Computed values

With rSCAN, we obtain for CaMg<sub>5</sub>As<sub>4</sub> [P-3m1, No. 164] a computed smallest direct gap of 1.851 eV.
With PBEsol, we obtain for Ta<sub>2</sub>VCrCo<sub>2</sub> [C2/m, No. 12] a bulk modulus of 254 GPa.
Calculations on Mg<sub>2</sub>PbSnS<sub>4</sub> [Pmm2, No. 25] with LDA yield a volume of 20.8 Å³/atom.
With HISS, we obtain for HfNi5 [Cmmm] (+1.5% biaxial strain in the (100) plane) a volume of 11.9 Å³/atom.